Formula	Space group	System	Theory	Remark	Energy of formation [eV]
BiSb2GaTe6	Cm	neutral Te vacancy (site 5 of 6), 30-atom cell, from the pure elements	PET-OMAD-S (machine-learned potential)	doubtful: it includes the strain energy of another functional's geometry	1.3
P2Rh5Sc2	No. 123	neutral native scandium interstitial, 36-atom supercell, elemental reference states	DFT-r2SCAN	doubtful	3.6
AgBa8Rh3	No. 166	neutral native barium interstitial, 24-atom supercell, elemental reference states	rev-vdW-DF2	doubtful: it includes the strain energy of another functional's geometry	0.9
As3In6P2Sb	No. 156	neutral missing indium atom (site 2 of 6), 36-atom supercell, elemental reference states	DFT-PBEsol	-	1.8
ordered PtS1.25Te0.75	No. 6	neutral missing sulfur atom (site 5 of 5), 24-atom supercell, elemental reference states	rev-vdW-DF2	doubtful: it includes the strain energy of another functional's geometry	2.1
ordered GaP0.75As0.125Sb0.125	No. 38	neutral missing gallium atom (next to 3 P and 1 Sb), 32-atom supercell, elemental reference states	DFT (LDA)	doubtful: it includes the strain energy of another functional's geometry	3.0
CN4Ti8	No. 166	neutral missing titanium atom (4-fold site), 26-atom supercell, elemental reference states	DFT-r2SCAN	-	4.2
BaMoSbO6	P312	neutral Sb interstitial, 27-atom cell, from the pure elements	SCAN+rVV10	doubtful: it includes the strain energy of another functional's geometry	4.6
InPd6Sb	No. 187	neutral nitrogen in an interstitial position, 24-atom supercell, elemental reference states	OFR2	doubtful: it includes the strain energy of another functional's geometry	2.2
CoPdSi4	No. 166	neutral silicon-on-cobalt antisite, 24-atom supercell, elemental reference states	DFT-HSE06	doubtful: it includes the strain energy of another functional's geometry	3.6
AgO8Pd6Y	No. 200	neutral native palladium interstitial, 32-atom supercell, elemental reference states	DFT-r2SCAN	-	3.4
GaNSc3	No. 221	neutral gallium-on-nitrogen antisite, 35-atom supercell, elemental reference states	r2SCAN+SOC	doubtful: it includes the strain energy of another functional's geometry	8.0